{"compound": "BeBP2", "space_group": "P-4m2, tetragonal", "method": "DFT (r2SCAN)", "net magnetization [μ_B/atom]": 0.00}
{"compound": "rhenium monocarbide (ReC)", "space_group": "P-6m2, hexagonal", "method": "DFT-PBE", "net magnetization [μ_B/atom]": 0.00}
{"compound": "LaAlSn", "space_group": "P3m1", "method": "DFT (r2SCAN)", "net magnetization [μ_B/atom]": 0.00}
{"compound": "dicalcium germanide (Ca2Ge)", "space_group": "P63/mmc, hexagonal", "method": "r²SCAN+rVV10", "net magnetization [μ_B/atom]": 0.00}
{"compound": "double hexagonal close-packed iron monohydride", "method": "DFT (r2SCAN)", "net magnetization [μ_B/atom]": 1.29, "experiment": "FeH (ε' (double hcp), P63/mmc): saturation moment per atom = 1.1 μB (0 K, approximate, x about 1)"}
{"compound": "PdMgCl5", "space_group": "P-1, triclinic", "method": "r²SCAN+rVV10", "net magnetization [μ_B/atom]": 0.00}
{"compound": "AlHgCa2", "space_group": "P4/mmm, tetragonal", "method": "DFT (r2SCAN)", "net magnetization [μ_B/atom]": 0.00}
{"compound": "Hf3ScSi4", "space_group": "Pm, monoclinic", "method": "r²SCAN+rVV10", "net magnetization [μ_B/atom]": 0.00}
{"compound": "Pd4Y3", "space_group": "R-3, rhombohedral", "method": "DFT (r2SCAN)", "net magnetization [μ_B/atom]": 0.00}
{"compound": "PtCa", "space_group": "Cmcm, orthorhombic", "method": "DFT (r2SCAN)", "net magnetization [μ_B/atom]": 0.00}
{"compound": "Ga2ICl7", "space_group": "C2, monoclinic", "method": "r²SCAN+D4", "net magnetization [μ_B/atom]": 0.00}
{"compound": "Cs2NaInBr6", "space_group": "Fm-3m", "method": "r²SCAN+rVV10", "net magnetization [μ_B/atom]": 0.00}
{"compound": "PdTh", "space_group": "Cmcm, orthorhombic", "method": "DFT (r2SCAN)", "net magnetization [μ_B/atom]": 0.00}
{"compound": "PtSeS", "space_group": "P3m1, trigonal", "method": "r²SCAN+rVV10", "net magnetization [μ_B/atom]": 0.00}
{"compound": "KTaSiS5", "space_group": "P1", "method": "r²SCAN+rVV10", "net magnetization [μ_B/atom]": 0.00}
{"compound": "Li6CuSi2", "space_group": "R-3m", "method": "DFT (r2SCAN)", "net magnetization [μ_B/atom]": 0.00}
{"compound": "YPd2Bi", "space_group": "Fm-3m", "method": "DFT-PBE", "net magnetization [μ_B/atom]": 0.00}
{"compound": "Sn2TiO4", "space_group": "P42/mbc, tetragonal", "method": "r²SCAN+rVV10", "net magnetization [μ_B/atom]": 0.00}
{"compound": "RhGeSi2As3", "space_group": "P1, triclinic", "method": "r²SCAN+rVV10", "net magnetization [μ_B/atom]": 0.00}
{"compound": "NaSiB3", "space_group": "R-3m", "method": "DFT (r2SCAN)", "net magnetization [μ_B/atom]": 0.00}
{"compound": "PtReW", "space_group": "P-6m2, hexagonal", "method": "DFT-PBEsol", "net magnetization [μ_B/atom]": 0.00}
{"compound": "Hg2SrNa", "space_group": "Fm-3m, cubic", "method": "DFT-PBEsol", "net magnetization [μ_B/atom]": 0.00}
{"compound": "BiLiOTe", "space_group": "P3m1, trigonal", "method": "vdW-DF3-opt2", "net magnetization [μ_B/atom]": 0.00}
{"compound": "Hg3Cs2Se4", "space_group": "C222, orthorhombic", "method": "r²SCAN+rVV10", "net magnetization [μ_B/atom]": 0.00}
{"compound": "Zn2Cu3Ca", "space_group": "Cmmm, orthorhombic", "method": "DFT-PBEsol", "net magnetization [μ_B/atom]": 0.00}
{"compound": "gamma-copper(I) bromide", "space_group": "F-43m, cubic", "method": "r²SCAN+rVV10", "net magnetization [μ_B/atom]": 0.00}
{"compound": "Bi2TaSbO8", "space_group": "P-1", "method": "hybrid DFT (HSE06)", "net magnetization [μ_B/atom]": 0.00}
{"compound": "zirconium disilicide (ZrSi2)", "space_group": "Fddd, orthorhombic", "method": "DFT (r2SCAN)", "net magnetization [μ_B/atom]": 0.00}
{"compound": "KIrH4", "space_group": "P4/mmm", "method": "DFT (r2SCAN)", "net magnetization [μ_B/atom]": 0.00}
{"compound": "Pb2CN2S", "space_group": "R-3m, rhombohedral", "method": "r²SCAN+rVV10", "net magnetization [μ_B/atom]": 0.00}
{"compound": "Be2Rh3", "space_group": "I4/mmm, tetragonal", "method": "DFT (r2SCAN)", "net magnetization [μ_B/atom]": 0.00}
{"compound": "Pd2ScCa", "space_group": "P4/mmm, tetragonal", "method": "DFT (r2SCAN)", "net magnetization [μ_B/atom]": 0.00}